First-principles data

1. Fe3Ru3V2 (space group R3m, no. 160), chromium atom occupying a vanadium lattice site (14-fold site), 1 in every 8 substituted: optPBE-vdW (remark: doubtful: it includes the strain energy of another functional's geometry) substitution energy 0.9 eV
2. SnNbTa (space group I4mm, no. 107): HSEsol N(E) within ~0.2 eV of EF 0.326 states/eV per atom, mean carrier speed at the Fermi energy 5.862 10⁵ m/s
3. ULi2N2 (space group P-3m1, no. 164), neutral missing uranium atom, 30-atom host supercell, chemical potentials taken from the elemental phases: DFT-r2SCAN E_form 1.4 eV
4. Zn2Pt2Ba (space group I4/mmm, no. 139), (100) facet, 10.8 Å thick: DFT-HSE06 calculated band gap 0.0 eV
5. CuFeSb (space group R3m), (11-20) surface, 8.1 Å film: DFT-HSE06 net magnetic moment μ 1.1 μB/atom
6. ordered Cd0.5Zn0.5Te (space group Pmc21, no. 26): DFT-HSE06 cell parameter a 4.466 Å, b-axis lattice constant 7.788 Å, cell length c 7.365 Å, D_calc 5.614 g cm⁻³, mean NN distance 2.706 Å, shortest interatomic distance 2.660 Å
7. Cd4HgTe5 (space group Cm), (010) surface, 9.2 Å film: PET-OMat-S (machine-learned potential) surface energy γ 0.2 J/m2
8. InPt2Y2 (space group P4/mbm, no. 127): DFT-r2SCAN cell parameter a 7.766 Å, cell length c 3.643 Å, D_calc 10.32 g cm⁻³, mean NN distance 2.889 Å, shortest interatomic distance 2.850 Å
9. Bi2Sr4Rb2O9F (space group P1, no. 1), near pair: DFT-HSE06 (remark: doubtful: it includes the strain energy of another functional's geometry) pair association energy (negative favors association) -2.625 eV
10. HfTiN2 (space group I41/amd), (001) surface, 4.4 Å film: r²SCAN+rVV10 work function φ 2.8 eV
11. AuSc4SeS2 (space group P2/m, no. 10), neutral missing gold atom, 32-atom supercell: DFT-r2SCAN mean outward relaxation of the nearest neighbours around the defect -0.031 Å, displacement d_max of the most displaced host atom 0.043 Å
12. SnGe4SSe4 (space group R3m): PET-OMAD-S (machine-learned potential) modulus of rigidity (Hill average) 25.90 GPa, polycrystalline Young's modulus (Hill) 65.05 GPa, stiffness matrix element C11 95.00 GPa, stiffness matrix element C12 27.03 GPa, stiffness matrix element C13 33.43 GPa, stiffness matrix element C33 45.50 GPa
13. Sc3AgIn2 (space group P-3m1), (10-10) surface, 4.3 Å film: DFT-HSE06 (remark: doubtful: it includes the strain energy of another functional's geometry) surface energy γ 1.3 J/m2
14. CuAu5 (space group P-62m, no. 189), (10-10) facet, 17.0 Å thick: r²SCAN-L N(E) within ~0.2 eV of EF 0.284 states/eV per atom
15. Zr3V2C5 (space group C2/m), Ge substituting for C (next to 3 V and 3 Zr), 1 in 15: HISS N(E) within ~0.4 eV of EF 0.152 states/eV per atom
16. ZrAg3KSe3S (space group R3m, no. 160): LAK enthalpy of mixing ΔH_mix from the P-43m end members KAg3ZrSe4 and KAg3ZrS4 -3.633 meV/atom
17. RbKMnF6 (space group F-43m), (110) surface, 5.9 Å film: SevenNet-l3i5+D3(BJ) (machine-learned potential) surface energy γ 0.3 J/m2
18. Zn2AuTi (space group F-43m, no. 216), (110) facet, 4.4 Å thick: r²SCAN+SOC (remark: doubtful: it includes the strain energy of another functional's geometry) surface energy γ 1.3 J/m2
19. GaIn5N6 (space group Cm, no. 8), oxygen atom occupying a nitrogen lattice site (site 6 of 6), x_O = 5.56%: DFT-r2SCAN cell parameter a 12.85 Å, b-axis lattice constant 3.495 Å, cell length c 8.268 Å, mean dopant-site bond length (CN = 4) 2.210 Å, change in cell volume per atom 0.810 %
20. Sn4GeSi9 (space group Cm, no. 8), neutral missing silicon atom (site 8 of 9), 42-atom host supercell, chemical potentials taken from the elemental phases: DFT-PBEsol (remark: doubtful: a label or description may not fit the structure that was computed) E_form 1.1 eV
21. Pd2Ge (space group I4/mmm, no. 139), zinc atom occupying a germanium lattice site, 1 in every 8 substituted: HISS N(E) within ~0.4 eV of EF 0.329 states/eV per atom
22. Hf2TiNi2 (space group Immm): DFT-PBEsol volume 16 A^3/atom
23. ZnAg4Ca5 (space group P4/mmm, no. 123), (101) facet, 10.7 Å thick: BEEF-vdW (remark: doubtful: it includes the strain energy of another functional's geometry) surface energy γ 0.8 J/m2
24. InSiTe3, germanium atom occupying an indium lattice site in a sheet, 1 in every 6 substituted: DFT-PBEsol work function φ 5.0 eV
25. In3Ga5TeSe7 (space group P3m1), neutral In vacancy (site 3 of 3), 48-atom cell, from the pure elements: MACE-MPA-0+D3(BJ) (machine-learned potential) E_form 1.9 eV
26. SnFeNbLi (space group F-43m, no. 216), (110) facet, 6.5 Å thick: DFT-PBEsol (remark: doubtful) surface energy γ 1.9 J/m2
27. In3Ti4Hf2 (space group C2/m, no. 12), (100) facet, 13.8 Å thick: DFT-HSE06 N(E) within ~0.2 eV of EF 0.537 states/eV per atom
28. GeSi2O6 (space group C2/c, no. 15), (001) facet, 9.0 Å thick: MACE-MPA-0 (machine-learned potential) surface energy γ 1.7 J/m2
29. Sc3PtNi2 (space group P4/mmm): BEEF-vdW N(E) within ~0.2 eV of EF 0.625 states/eV per atom
30. ordered FrCl0.25Br0.75 (space group Pm-3m, no. 221), selenium atom occupying a bromine lattice site, 1 in every 12 substituted: DFT-HSE06 cell parameter a 7.438 Å, mean dopant-site bond length (CN = 6) 3.740 Å, change in cell volume per atom 0.261 %
31. Mn8FeCoPt6 (space group Fmmm): DFT-r2SCAN (remark: not the ground state) net magnetic moment μ 2.4 μB/atom
32. RuRbF6, (11-20) thin film, t ≈ 8 Å, outermost F atoms replaced with Cl: HISS CBM depth below vacuum 6.1 eV